Relaxed structures from a DFT study of Mo on Si's site near the interface of amorphous SiO2 on monolayer MoS2

They can include metastable forms and reference structures, such as a clean host or a free molecule. Learned potentials proposed many of the starting structures, and made any amorphous part.

A periodic cell (H8Mo17O86S32Si40), relaxed in r2SCAN+rVV10:
183
Lattice="12.6898 0 0 0 10.9897 0 0 0 22.2049" pbc="T T T"
S 3.839 0.14 1.445
S 7.016 0.138 1.445
S 2.255 2.891 1.447
S 5.432 2.884 1.444
S 8.608 2.881 1.446
S 11.779 2.887 1.445
S 3.841 5.628 1.45
S 7.018 5.621 1.446
S 5.429 8.38 1.443
S 8.611 8.389 1.443
S 0.668 0.139 1.454
S 10.194 0.134 1.452
S 0.675 5.639 1.452
S 10.198 5.633 1.451
S 2.263 8.38 1.48
S 11.772 8.381 1.46
Mo 0.674 1.971 3.005
Mo 3.844 1.973 2.998
Mo 7.019 1.968 3.002
Mo 10.193 1.97 3.004
Mo 2.259 4.718 3.01
Mo 5.429 4.713 3.002
Mo 8.61 4.712 3.002
Mo 11.779 4.72 3.002
Mo 0.667 7.463 3.017
Mo 3.85 7.455 3.007
Mo 7.027 7.462 2.987
Mo 10.186 7.464 3.007
Mo 2.258 10.223 3.013
Mo 5.428 10.217 2.999
Mo 8.598 10.209 3.003
Mo 11.777 10.212 3.015
S 11.78 2.897 4.547
S 5.444 8.372 4.537
S 0.673 0.145 4.57
S 7.012 0.139 4.56
S 10.178 0.135 4.555
S 3.846 0.151 4.557
S 2.261 2.883 4.562
S 5.431 2.884 4.558
S 8.606 2.883 4.561
S 0.669 5.631 4.57
S 3.849 5.628 4.565
S 7.022 5.633 4.551
S 10.188 5.63 4.56
S 2.263 8.383 4.566
S 8.593 8.375 4.552
S 11.769 8.378 4.572
H 4.824 8.927 6.7
H 10.526 0.967 7.163
O 11.401 1.362 7.186
H 11.835 6.679 7.27
O 4.545 9.615 7.315
O 9.541 8.97 7.545
H 10.128 8.195 7.588
O 10.941 3.969 7.781
O 11.046 6.643 7.821
O 0.693 2.862 7.997
O 7.137 9.866 7.965
Si 11.767 2.619 8.122
Si 5.601 10.153 8.404
O 5.276 0.73 8.638
Si 8.376 9.071 8.648
Si 10.816 5.293 8.714
O 3.168 2.333 8.887
O 7.924 7.622 9.216
Si 1.617 2.45 9.279
O 9.319 5.396 9.308
Si 4.595 1.879 9.527
O 5.626 3.109 9.616
O 6.607 5.433 9.634
O 11.489 2.278 9.703
O 1.054 1.003 9.829
O 11.965 5.177 9.847
O 5.442 9.397 9.822
Si 8.015 6.176 9.891
O 8.863 9.907 9.938
O 4.088 5.021 10.446
O 1.665 6.084 10.408
O 11.344 10.751 10.397
Si 12.26 1.093 10.508
O 1.316 3.528 10.475
Si 5.606 4.479 10.466
O 3.777 7.574 10.684
Si 0.573 4.94 10.771
Si 9.809 10.712 10.924
O 9.247 1.254 11.032
Si 4.523 8.93 11.039
O 4.344 1.473 11.069
Si 3.138 6.161 11.062
O 3.402 10.049 11.386
O 8.125 6.138 11.511
Si 3.723 0.459 12.143
O 12.488 1.451 12.08
O 6.016 4.332 12.053
O 10.543 6.018 12.104
O 9.159 3.676 12.16
O 7.06 2.037 12.275
Si 8.688 2.124 12.274
O 5.514 8.738 12.318
O 0.191 5.105 12.359
Si 9.138 5.29 12.431
O 9.76 10.049 12.413
O 2.985 5.951 12.661
O 0.76 10.082 12.695
O 2.394 1.124 12.76
O 12.475 7.683 12.945
Si 0.862 0.679 13.028
Si 11.86 6.194 13.017
Si 6.22 3.133 13.13
O 4.85 0.101 13.258
Si 5.835 9.83 13.472
O 7.372 10.288 13.476
O 9.163 1.299 13.614
Si 0.679 8.807 13.677
Si 8.926 10.674 13.657
O 4.787 2.716 13.754
O 2.17 8.18 13.887
O 8.831 5.51 14.002
Si 2.767 6.681 14.074
O 7.162 3.381 14.463
O 0.492 0.932 14.575
O 11.351 6.035 14.556
O 4.26 6.766 14.723
O 5.521 9.155 14.899
O 9.471 10.028 15.033
O 1.74 5.89 15.062
O 0.074 9.367 15.09
Si 9.842 5.987 15.168
Si 4.24 2.68 15.285
O 3.229 3.895 15.46
O 3.543 1.258 15.609
O 9.185 7.42 15.639
Si 4.915 7.877 15.665
Si 0.265 10.846 15.779
O 7.417 1.164 16.016
Si 7.039 2.775 15.976
Si 2.134 4.804 16.209
Si 9.318 8.927 16.177
O 5.464 2.88 16.34
O 9.964 4.952 16.378
O 6.172 7.306 16.549
O 11.699 0.362 16.631
O 3.759 8.413 16.663
O 1.622 10.782 16.677
O 0.956 3.846 16.786
O 7.779 9.431 16.931
Si 2.884 0.738 16.993
O 7.886 3.588 17.082
O 10.522 8.921 17.194
Si 7.727 0.251 17.331
O 2.769 5.572 17.495
Si 9.332 4.141 17.627
Si 6.782 8.217 17.737
O 3.976 10.812 17.798
O 9.155 0.402 17.904
O 2.524 2.013 17.902
O 10.211 2.88 18.107
Si 3.97 9.201 18.055
H 5.638 0.389 18.202
Mo 10.995 1.11 18.246
Si 1.205 2.954 18.163
O 6.582 0.399 18.43
O 0.077 8.486 18.519
O 5.517 8.852 18.527
O 12.68 2.047 18.591
O 7.85 7.474 18.63
Si 11.203 8.909 18.669
O 9.207 5.258 18.809
O 2.776 8.832 19.047
Si 2.472 5.403 19.101
O 11.161 10.444 19.217
O 1.663 4.013 19.31
O 10.361 7.73 19.436
Si 9.066 6.742 19.46
Si 1.334 8.211 19.518
O 1.563 6.619 19.632
H 4.413 4.665 19.923
O 3.864 5.451 19.928
O 0.885 8.89 20.904
O 8.666 6.622 21.012
H 8.04 5.957 21.31
H 1.453 8.785 21.68

A periodic cell (H8Mo17O86S32Si40, charge +1, net moment 1 μB), relaxed in r2SCAN+rVV10:
183
Lattice="12.6898 0 0 0 10.9897 0 0 0 22.2049" pbc="T T T"
S 0.763 0.072 1.532
S 3.934 0.074 1.525
S 7.109 0.073 1.524
S 10.285 0.067 1.526
S 2.351 2.825 1.525
S 5.527 2.818 1.524
S 8.702 2.815 1.525
S 11.872 2.821 1.524
S 0.77 5.573 1.53
S 3.937 5.562 1.527
S 7.112 5.557 1.531
S 10.293 5.564 1.534
S 5.527 8.314 1.524
S 8.705 8.322 1.529
S 11.862 8.311 1.54
S 2.356 8.316 1.556
Mo 0.77 1.905 3.082
Mo 3.94 1.907 3.077
Mo 7.114 1.904 3.082
Mo 10.286 1.901 3.083
Mo 5.523 4.647 3.083
Mo 8.705 4.644 3.083
Mo 2.354 4.652 3.088
Mo 11.874 4.655 3.082
Mo 0.762 7.397 3.095
Mo 3.945 7.39 3.084
Mo 7.121 7.396 3.074
Mo 10.28 7.396 3.09
Mo 8.693 10.144 3.082
Mo 11.869 10.145 3.091
Mo 2.353 10.156 3.092
Mo 5.522 10.15 3.081
S 0.764 0.079 4.649
S 3.94 0.086 4.638
S 7.106 0.074 4.64
S 10.271 0.064 4.629
S 2.356 2.818 4.641
S 5.526 2.817 4.64
S 8.702 2.814 4.643
S 11.876 2.829 4.622
S 3.943 5.563 4.644
S 7.115 5.564 4.634
S 10.283 5.561 4.641
S 2.358 8.316 4.644
S 5.538 8.305 4.62
S 8.691 8.312 4.642
S 0.764 5.565 4.65
S 11.864 8.313 4.652
H 4.77 8.717 6.847
O 11.192 1.387 7.122
H 11.805 6.694 7.226
O 4.569 9.51 7.355
H 10.829 0.575 7.491
O 11.009 3.99 7.691
O 11.06 6.659 7.837
H 10.266 8.311 7.752
O 9.737 9.128 7.785
O 0.681 2.759 7.921
O 7.197 9.758 7.916
Si 11.738 2.59 8.042
Si 5.675 10.054 8.393
O 5.348 0.636 8.604
Si 10.863 5.272 8.679
Si 8.435 9.097 8.736
O 3.152 2.122 8.867
Si 1.597 2.329 9.201
O 9.378 5.317 9.31
O 8.097 7.603 9.265
Si 4.646 1.813 9.438
O 5.576 3.126 9.362
O 6.669 5.435 9.518
O 11.432 2.266 9.624
O 0.953 0.91 9.743
O 12.018 5.127 9.803
O 5.589 9.294 9.821
Si 8.087 6.125 9.877
O 8.68 10.008 10.055
Si 5.58 4.483 10.232
O 4.083 5.078 10.211
Si 12.168 1.068 10.428
O 1.359 3.449 10.374
O 1.681 6.047 10.443
O 11.205 10.759 10.376
Si 0.621 4.852 10.716
O 3.764 7.598 10.654
O 4.568 1.49 11.029
Si 3.186 6.153 11.002
Si 4.591 8.907 11.005
Si 9.707 10.758 11.011
O 9.219 1.315 11.208
O 3.52 10.098 11.236
O 8.134 6.039 11.504
O 5.889 4.296 11.823
Si 3.838 0.476 12.04
O 12.474 1.432 11.987
O 10.592 5.954 12.088
O 0.238 4.957 12.311
O 5.496 8.707 12.346
O 9.183 3.686 12.434
O 2.446 1.15 12.497
O 7.05 2.108 12.486
Si 8.673 2.148 12.484
Si 9.166 5.319 12.502
O 0.811 10.04 12.463
O 9.734 10.066 12.49
O 3.183 5.915 12.622
Si 0.947 0.644 12.781
O 12.559 7.566 12.802
Si 6.077 3.271 13.038
Si 11.943 6.076 12.958
O 4.806 0.058 13.28
Si 0.765 8.742 13.418
Si 5.805 9.789 13.514
O 7.331 10.287 13.53
O 2.281 8.197 13.647
O 4.676 2.732 13.67
O 9.119 1.264 13.797
Si 8.886 10.634 13.756
O 8.912 5.767 14.043
Si 2.826 6.701 13.984
O 6.845 3.95 14.319
O 0.7 0.868 14.363
O 11.499 5.891 14.521
O 1.636 6.003 14.872
O 4.174 6.79 14.89
O 5.539 9.089 14.939
O 0.154 9.281 14.852
O 2.787 3.791 15.145
O 9.419 9.938 15.108
Si 4.035 2.8 15.157
Si 10.024 5.985 15.195
Si 0.385 10.748 15.472
O 3.528 1.352 15.681
Si 4.836 7.934 15.812
Si 6.708 3.629 15.896
Si 1.833 4.803 15.946
O 9.675 7.404 15.911
O 11.734 0.386 16.189
O 5.136 3.396 16.203
O 7.479 2.234 16.304
O 9.944 4.837 16.337
Si 9.327 8.913 16.332
O 0.536 3.935 16.458
O 1.551 10.743 16.581
O 3.686 8.652 16.709
O 7.37 4.779 16.833
O 5.958 7.348 16.846
Si 2.703 0.837 16.968
O 7.908 9.077 17.099
O 2.501 5.396 17.308
O 10.552 9.349 17.361
Si 8.851 4.693 17.524
O 9.267 0.754 17.59
O 1.964 2.071 17.707
Si 8.119 1.929 17.76
Si 0.691 3.075 17.841
Mo 11.081 0.63 17.863
Si 6.703 8.327 17.919
O 3.715 0.065 17.958
Si 3.905 9.445 18.107
O 12.03 2.2 18.179
O 8.936 3.241 18.252
O 5.495 9.276 18.507
O 9.151 5.829 18.599
H 6.413 0.784 18.717
O 0.025 8.447 18.653
Si 11.199 8.95 18.828
O 7.05 1.488 18.874
Si 2.199 5.235 18.913
O 1.028 4.091 19.043
O 2.752 8.915 19.105
O 7.434 7.656 19.189
O 11.27 10.544 19.361
H 4.014 4.058 19.521
O 1.641 6.596 19.541
O 10.135 8.037 19.589
Si 1.377 8.178 19.574
O 3.54 4.867 19.725
Si 8.853 7.01 19.654
O 0.903 8.742 20.999
O 8.794 6.506 21.165
H 7.996 6.136 21.559
H 1.488 8.677 21.769

A periodic cell (H8Mo17O86S32Si40, charge +1, net moment 1 μB), relaxed in r2SCAN+rVV10:
183
Lattice="12.6898 0 0 0 10.9897 0 0 0 22.2049" pbc="T T T"
S 0.603 0.322 1.198
S 3.778 0.323 1.182
S 6.96 0.323 1.194
S 10.132 0.32 1.205
S 2.188 3.071 1.193
S 5.375 3.067 1.193
S 8.55 3.066 1.206
S 11.713 3.07 1.205
S 0.604 5.813 1.207
S 3.782 5.804 1.205
S 6.955 5.797 1.216
S 10.14 5.808 1.215
S 2.2 8.556 1.226
S 5.374 8.56 1.189
S 8.554 8.574 1.199
S 11.714 8.56 1.204
Mo 3.782 2.155 2.739
Mo 6.969 7.646 2.743
Mo 5.367 10.4 2.741
Mo 6.957 2.15 2.756
Mo 0.611 2.151 2.757
Mo 10.132 2.151 2.764
Mo 2.193 4.895 2.759
Mo 5.369 4.889 2.76
Mo 8.551 4.894 2.766
Mo 11.717 4.897 2.77
Mo 0.607 7.642 2.765
Mo 3.79 7.639 2.752
Mo 10.128 7.646 2.761
Mo 2.196 10.403 2.751
Mo 8.541 10.394 2.756
Mo 11.717 10.392 2.763
S 0.614 0.322 4.317
S 3.778 0.337 4.289
S 6.947 0.317 4.311
S 10.125 0.315 4.317
S 2.2 3.062 4.311
S 5.365 3.059 4.311
S 8.542 3.062 4.32
S 11.719 3.066 4.32
S 0.613 5.812 4.326
S 3.784 5.81 4.313
S 6.958 5.816 4.312
S 10.129 5.816 4.327
S 2.204 8.567 4.311
S 5.38 8.556 4.281
S 8.538 8.563 4.306
S 11.712 8.561 4.322
H 4.891 9.406 6.282
O 4.698 10.14 6.878
H 10.397 1.428 7.112
O 11.325 1.574 7.311
O 8.953 8.363 7.435
H 9.769 7.843 7.543
H 11.976 6.972 7.662
O 11.1 6.791 8.014
O 10.96 4.119 8.051
O 0.7 2.931 8.178
Si 11.768 2.745 8.325
O 6.95 9.756 8.263
Si 5.385 10.124 8.327
Si 8.22 8.903 8.756
Si 10.891 5.468 8.947
O 5.182 0.604 8.958
O 3.193 2.369 9.058
O 4.65 9.022 9.272
Si 1.645 2.523 9.443
O 9.415 5.616 9.579
O 9.185 9.87 9.617
Si 4.576 1.854 9.743
O 5.663 3.038 9.774
O 7.777 7.701 9.757
O 11.523 2.346 9.906
O 6.747 5.308 9.853
O 1.095 1.082 10.01
O 12.106 5.381 10.012
Si 8.038 6.195 10.223
O 11.419 10.793 10.534
O 1.38 3.626 10.622
Si 5.681 4.395 10.643
O 4.204 5.039 10.601
O 1.838 6.186 10.635
Si 12.301 1.143 10.682
Si 9.834 10.644 10.835
Si 0.701 5.064 10.928
Si 4.475 8.975 10.86
O 9.145 1.133 10.991
O 4.32 1.529 11.308
O 4.004 7.533 11.347
Si 3.283 6.111 11.364
O 3.391 10.073 11.375
O 5.902 9.335 11.586
O 8.115 6.034 11.84
O 9.112 3.52 12.225
O 6.02 4.181 12.24
Si 3.734 0.391 12.278
O 12.536 1.413 12.273
Si 8.659 1.965 12.291
O 10.556 5.801 12.29
O 9.632 9.873 12.267
O 7.035 1.857 12.415
O 0.303 5.192 12.514
Si 9.148 5.096 12.639
O 3.032 5.667 12.906
O 0.787 9.992 12.888
O 2.427 1.018 12.972
O 12.264 7.704 13.123
Si 0.893 0.597 13.195
Si 11.855 6.137 13.17
Si 5.952 9.737 13.155
Si 6.215 2.961 13.287
O 4.84 10.898 13.381
O 9.251 1.126 13.577
Si 8.98 10.51 13.606
O 7.404 10.186 13.658
Si 0.629 8.696 13.832
O 4.805 2.544 13.974
O 2.027 7.888 14.014
O 5.545 8.427 14.004
O 8.937 5.208 14.238
Si 2.661 6.413 14.283
O 7.193 3.224 14.589
O 11.441 5.889 14.724
O 0.536 0.86 14.751
O 9.635 9.859 14.943
O 4.069 6.535 15.084
O 1.628 5.608 15.253
Si 9.944 5.817 15.336
O 0.132 9.291 15.286
Si 5.027 7.779 15.363
Si 4.285 2.537 15.515
O 3.261 3.735 15.723
O 9.283 7.285 15.681
O 3.569 1.142 15.913
Si 0.336 10.77 15.93
O 7.525 1.051 16.141
Si 7.107 2.652 16.106
Si 9.43 8.81 16.126
O 4.205 8.877 16.236
O 6.318 7.31 16.258
Si 2.094 4.587 16.424
O 5.548 2.733 16.526
O 10.095 4.886 16.627
O 11.712 0.344 16.742
O 7.899 9.356 16.891
O 1.593 10.748 16.947
O 0.944 3.58 17.006
O 7.989 3.466 17.185
O 10.591 8.893 17.19
Si 2.903 0.648 17.298
Si 7.818 0.101 17.412
Si 6.872 8.064 17.562
O 2.665 5.398 17.711
Si 9.4 4.009 17.79
Si 4.115 9.083 17.839
O 9.253 0.297 18.016
O 3.969 10.686 18.094
O 10.288 2.715 18.229
O 2.527 1.884 18.256
H 5.756 0.229 18.408
Mo 11.058 0.954 18.351
Si 1.195 2.81 18.441
O 7.945 7.239 18.377
O 5.602 8.62 18.394
O 0.111 8.291 18.464
O 2.857 8.319 18.461
O 6.712 0.163 18.553
Si 11.261 8.74 18.656
O 12.67 1.834 18.854
O 9.247 5.065 19.02
Si 2.401 5.282 19.319
Si 1.485 8.102 19.329
O 11.265 10.283 19.261
Si 9.051 6.63 19.43
O 10.375 7.588 19.392
O 1.497 3.939 19.559
O 1.555 6.568 19.84
O 3.846 5.202 20.029
O 1.37 9.202 20.495
O 8.488 6.752 20.922
H 3.892 5.32 20.986
H 7.829 6.135 21.258
H 1.846 9.075 21.328

A periodic cell (H8Mo17O86S32Si40, charge +2), relaxed in r2SCAN+rVV10:
183
Lattice="12.6898 0 0 0 10.9897 0 0 0 22.2049" pbc="T T T"
S 0.784 0.094 1.572
S 3.952 0.098 1.568
S 7.122 0.096 1.565
S 10.303 0.089 1.562
S 2.371 2.849 1.567
S 5.543 2.842 1.566
S 8.717 2.837 1.564
S 11.891 2.843 1.562
S 0.789 5.596 1.569
S 3.955 5.587 1.569
S 7.126 5.578 1.569
S 10.308 5.587 1.569
S 2.376 8.341 1.595
S 5.541 8.338 1.562
S 8.72 8.342 1.564
S 11.883 8.333 1.578
Mo 0.787 1.928 3.119
Mo 3.957 1.93 3.119
Mo 7.13 1.927 3.12
Mo 10.303 1.922 3.116
Mo 2.372 4.676 3.126
Mo 5.54 4.669 3.122
Mo 8.721 4.666 3.118
Mo 11.89 4.678 3.116
Mo 0.78 7.42 3.131
Mo 3.965 7.415 3.124
Mo 7.135 7.42 3.107
Mo 10.297 7.417 3.123
Mo 2.371 10.18 3.133
Mo 5.539 10.171 3.121
Mo 8.709 10.165 3.115
Mo 11.887 10.168 3.125
S 0.78 0.103 4.683
S 3.959 0.107 4.677
S 7.126 0.095 4.674
S 10.287 0.085 4.656
S 2.372 2.842 4.678
S 5.544 2.841 4.677
S 8.721 2.837 4.675
S 11.891 2.852 4.651
S 0.781 5.588 4.683
S 3.961 5.587 4.682
S 7.133 5.588 4.668
S 10.299 5.584 4.673
S 2.375 8.339 4.68
S 5.559 8.33 4.66
S 8.707 8.333 4.67
S 11.881 8.336 4.683
O 11.182 1.404 7.111
H 4.531 8.539 7.172
O 4.521 9.479 7.37
H 10.811 0.604 7.5
H 11.97 6.823 7.506
O 11.012 4.008 7.681
H 10.241 8.293 7.74
O 9.7 9.103 7.739
O 0.677 2.763 7.908
O 11.091 6.682 7.873
O 7.165 9.733 7.887
Si 11.734 2.605 8.037
Si 5.651 10.036 8.388
O 5.333 0.622 8.554
Si 10.869 5.279 8.688
Si 8.41 9.085 8.711
O 3.144 2.107 8.838
Si 1.593 2.318 9.186
O 5.572 3.106 9.331
O 9.374 5.32 9.288
O 8.079 7.596 9.255
Si 4.639 1.795 9.406
O 6.67 5.416 9.496
O 11.425 2.269 9.613
O 0.938 0.9 9.717
O 12.027 5.112 9.802
O 5.588 9.286 9.819
Si 8.08 6.116 9.865
O 8.666 10.011 10.015
Si 5.579 4.461 10.205
O 4.082 5.058 10.181
O 11.188 10.756 10.347
Si 12.156 1.061 10.409
O 1.364 3.43 10.366
O 1.686 6.029 10.442
O 3.775 7.575 10.631
Si 0.629 4.832 10.717
O 4.567 1.462 10.994
Si 3.197 6.131 10.987
Si 4.588 8.888 11.003
Si 9.69 10.752 10.983
O 9.206 1.309 11.189
O 3.511 10.074 11.226
O 8.13 6.026 11.491
O 5.885 4.276 11.795
Si 3.833 0.459 12.016
O 12.466 1.416 11.968
O 10.591 5.931 12.075
O 0.24 4.933 12.31
O 5.489 8.692 12.345
O 9.174 3.675 12.427
O 0.807 10.024 12.431
O 2.441 1.138 12.469
O 7.043 2.094 12.484
Si 8.667 2.137 12.47
Si 9.16 5.307 12.492
O 9.714 10.052 12.459
O 3.208 5.892 12.607
Si 0.945 0.627 12.751
O 12.559 7.544 12.766
Si 11.941 6.057 12.944
Si 6.071 3.263 13.021
O 4.801 0.052 13.259
Si 0.772 8.716 13.374
Si 5.795 9.782 13.508
O 7.324 10.272 13.531
O 2.29 8.178 13.601
O 4.672 2.725 13.656
Si 8.88 10.622 13.733
O 9.119 1.25 13.78
O 8.911 5.763 14.033
Si 2.836 6.688 13.96
O 0.7 0.842 14.338
O 6.836 3.96 14.296
O 11.499 5.887 14.511
O 1.635 5.996 14.84
O 0.169 9.242 14.82
O 4.17 6.785 14.887
O 5.516 9.096 14.937
Si 4.03 2.8 15.14
O 2.765 3.768 15.119
O 9.427 9.937 15.09
Si 10.024 5.981 15.183
Si 0.424 10.703 15.433
O 3.542 1.353 15.685
Si 4.826 7.932 15.807
Si 6.694 3.655 15.874
Si 1.816 4.792 15.909
O 9.678 7.401 15.905
O 11.771 0.326 16.185
O 5.122 3.423 16.184
O 7.459 2.257 16.296
O 9.939 4.84 16.336
Si 9.319 8.909 16.309
O 0.51 3.926 16.417
O 1.583 10.701 16.542
O 3.677 8.64 16.715
O 7.36 4.804 16.811
O 5.958 7.356 16.839
Si 2.702 0.822 16.952
O 7.907 9.089 17.085
O 2.479 5.372 17.28
O 10.54 9.361 17.352
Si 8.835 4.717 17.514
O 9.296 0.819 17.565
O 1.905 2.033 17.676
Si 8.096 1.96 17.749
Mo 11.079 0.615 17.814
Si 0.664 3.071 17.796
Si 6.698 8.34 17.907
O 3.698 0.061 17.965
O 11.98 2.193 18.128
Si 3.898 9.441 18.107
O 8.898 3.27 18.26
O 5.492 9.287 18.5
O 9.141 5.851 18.592
O 0.024 8.434 18.644
H 6.409 0.765 18.676
Si 11.203 8.943 18.808
O 7.064 1.446 18.861
Si 2.177 5.212 18.882
O 0.991 4.077 19.007
O 2.75 8.904 19.113
O 7.432 7.681 19.184
O 11.309 10.556 19.311
H 4.027 4.06 19.418
O 1.633 6.574 19.522
Si 8.847 7.03 19.647
O 10.133 8.056 19.588
Si 1.377 8.157 19.565
O 3.511 4.82 19.695
O 0.896 8.702 20.998
O 8.788 6.535 21.165
H 7.991 6.132 21.527
H 1.501 8.671 21.752

A periodic cell (H8Mo17O86S32Si40, charge +2), relaxed in r2SCAN+rVV10:
183
Lattice="12.6898 0 0 0 10.9897 0 0 0 22.2049" pbc="T T T"
S 5.463 8.399 1.449
S 8.645 8.404 1.449
S 0.704 0.157 1.465
S 3.873 0.158 1.456
S 7.048 0.156 1.453
S 10.229 0.151 1.459
S 2.291 2.909 1.457
S 5.466 2.901 1.453
S 8.643 2.898 1.455
S 11.814 2.904 1.455
S 3.877 5.646 1.458
S 7.053 5.638 1.451
S 10.232 5.649 1.46
S 0.711 5.656 1.461
S 2.295 8.399 1.485
S 11.806 8.397 1.469
Mo 0.709 1.989 3.014
Mo 3.88 1.99 3.007
Mo 7.053 1.986 3.009
Mo 10.228 1.986 3.011
Mo 2.295 4.736 3.017
Mo 5.465 4.731 3.008
Mo 8.644 4.729 3.009
Mo 11.813 4.738 3.01
Mo 0.702 7.48 3.024
Mo 3.886 7.475 3.012
Mo 7.058 7.48 2.991
Mo 10.219 7.48 3.013
Mo 2.294 10.24 3.023
Mo 5.462 10.233 3.008
Mo 8.632 10.226 3.007
Mo 11.811 10.229 3.022
S 5.48 8.39 4.547
S 10.211 0.149 4.558
S 0.706 0.162 4.578
S 3.882 0.168 4.565
S 7.048 0.155 4.565
S 2.297 2.902 4.57
S 5.467 2.902 4.564
S 8.641 2.9 4.567
S 11.815 2.914 4.552
S 0.705 5.648 4.576
S 3.886 5.647 4.57
S 10.222 5.646 4.566
S 7.056 5.651 4.556
S 2.299 8.399 4.572
S 8.625 8.392 4.554
S 11.803 8.395 4.578
H 4.603 8.756 6.913
O 11.357 1.399 7.136
H 10.558 0.885 7.284
O 4.467 9.62 7.311
H 11.917 6.823 7.487
O 9.509 8.983 7.518
H 10.098 8.209 7.575
O 10.939 4.003 7.752
O 11.037 6.686 7.854
O 7.08 9.832 7.915
O 0.677 2.873 7.967
Si 11.747 2.642 8.086
Si 5.558 10.138 8.383
O 5.254 0.721 8.6
Si 8.332 9.069 8.611
Si 10.801 5.311 8.708
O 3.152 2.325 8.869
Si 1.598 2.444 9.245
O 7.905 7.618 9.193
O 9.298 5.389 9.291
Si 4.583 1.871 9.497
O 5.618 3.097 9.602
O 6.582 5.429 9.628
O 11.456 2.28 9.661
O 1.022 0.995 9.784
O 11.953 5.178 9.839
O 5.422 9.381 9.805
Si 7.993 6.173 9.868
O 8.801 9.934 9.893
O 11.301 10.75 10.347
O 1.659 6.074 10.409
Si 12.225 1.087 10.451
O 1.297 3.511 10.453
Si 5.593 4.462 10.458
O 4.07 4.99 10.46
Si 0.564 4.926 10.749
O 3.783 7.546 10.709
Si 9.766 10.714 10.877
O 9.218 1.259 11.021
O 4.35 1.452 11.041
Si 4.521 8.912 11.034
Si 3.128 6.137 11.071
O 3.395 10.026 11.39
O 8.103 6.141 11.492
O 12.462 1.431 12.031
Si 3.724 0.448 12.115
O 6.003 4.313 12.052
O 10.525 6.007 12.087
O 9.13 3.674 12.173
O 7.043 2.017 12.312
Si 8.671 2.12 12.27
O 0.184 5.091 12.343
O 5.52 8.743 12.313
Si 9.111 5.294 12.406
O 9.724 10.034 12.365
O 2.39 1.124 12.723
O 2.96 5.928 12.675
O 0.761 10.071 12.68
O 12.443 7.678 12.93
Si 0.861 0.679 12.953
Si 11.848 6.176 12.982
Si 6.201 3.13 13.138
O 4.838 0.111 13.255
Si 5.819 9.836 13.466
O 7.361 10.277 13.516
O 9.167 1.285 13.605
Si 0.665 8.789 13.643
Si 8.918 10.662 13.617
O 4.77 2.722 13.793
O 2.134 8.149 13.917
O 8.809 5.54 13.983
Si 2.745 6.65 14.087
O 0.494 0.955 14.516
O 7.146 3.389 14.482
O 11.359 6.009 14.533
O 4.237 6.753 14.742
O 5.48 9.171 14.899
O 9.502 10.013 14.995
O 1.726 5.853 15.091
Si 9.854 5.958 15.131
O 0.054 9.383 15.067
Si 4.234 2.671 15.321
O 3.248 3.895 15.562
O 3.49 1.27 15.664
O 9.243 7.386 15.694
Si 4.903 7.879 15.655
Si 0.296 10.86 15.682
O 7.423 1.137 15.994
Si 7.033 2.755 15.972
Si 9.364 8.912 16.133
Si 2.102 4.78 16.246
O 9.968 4.888 16.321
O 5.47 2.819 16.375
O 11.667 0.464 16.53
O 6.191 7.325 16.52
O 3.762 8.39 16.689
O 1.532 10.845 16.721
O 0.929 3.761 16.795
O 7.84 9.445 16.933
Si 2.86 0.731 17.045
O 7.904 3.523 17.105
O 10.571 9.02 17.158
Si 7.752 0.221 17.278
Si 9.336 4.132 17.586
O 2.645 5.541 17.576
Si 6.799 8.207 17.721
O 9.242 0.48 17.766
O 3.942 10.789 17.83
O 2.475 1.969 18.011
O 10.266 2.843 18.025
Mo 11.021 1.098 18.096
Si 3.984 9.175 18.076
Si 1.181 2.935 18.191
H 5.764 0.393 18.337
O 6.722 0.381 18.479
O 0.114 8.555 18.522
O 5.554 8.868 18.517
O 12.621 1.948 18.567
O 7.878 7.451 18.593
Si 11.239 8.917 18.628
O 9.276 5.246 18.77
O 2.814 8.769 19.085
O 11.203 10.533 19.128
Si 2.343 5.379 19.179
O 1.488 3.995 19.364
Si 9.097 6.734 19.427
O 10.374 7.766 19.379
Si 1.346 8.226 19.558
O 1.46 6.623 19.688
O 3.714 5.37 20.028
H 4.172 4.542 20.184
O 0.883 8.966 20.904
O 8.738 6.622 20.98
H 8.109 5.978 21.322
H 1.416 8.868 21.706
